First-principles data

With DFT-r2SCAN, we obtain for CsCdP3O9 [Pnma, orthorhombic] a mean on site force constant (Cs) of 36 N/m, a mean on site force constant (Cd) of 141 N/m, a mean on site force constant (P) of 1029 N/m and a mean on site force constant (O) of 379 N/m.
Calculations on BaMo3Te3 [P63/m, hexagonal] with r2SCAN+rVV10 yield a mean on site force constant (Ba) of 52 N/m, a mean on site force constant (Mo) of 243 N/m and a mean on site force constant (Te) of 99 N/m.
Calculations on Sr6BiAl(BO3)6 [R-3] with DFT-r2SCAN yield a mean on site force constant (Sr) of 116 N/m, a mean on site force constant (Bi) of 198 N/m, a mean on site force constant (Al) of 285 N/m, a mean on site force constant (B) of 618 N/m and a mean on site force constant (O) of 301 N/m.
Calculations on CaFe2O4-type BaGd2O4 with DFT-r2SCAN yield a mean on site force constant (Ba) of 112 N/m, a mean on site force constant (Gd) of 214 N/m and a mean on site force constant (O) of 121 N/m.